First-principles data

formula	space group	functional	mean distance between the scandium site and the 6 closest atoms [Å]
monoclinic ordered Sc2Se2Te0.5S0.5	C2/m	r2SCAN+rVV10	2.753
monoclinic Na2YScTe4	P2/m	DFT (PBEsol)	2.943
monoclinic InScCl6	C2	HSE06+D3	2.497
monoclinic ordered GaScSe1.5Te1.5	P2/m	r2SCAN+D3(BJ)	2.782
ScAlTa2O8	P2	DFT (PBEsol)	2.086
In3Sc2N5	C2/m	DFT (r2SCAN)	2.274
monoclinic BiIn2ScTe6	Cm	r2SCAN+D3(BJ)	2.970
ScSbSTe2	Cm	DFT (PBEsol)	2.917